Simulation summary

Crystal & Space group & Functional & Cell volume per atom [A^3/atom] \\
\hline
Sn$_2$SbAs$_5$ & No. 42 & PBEsol & 23 \\
V4Mo3W & Fmmm & HISS & 14 \\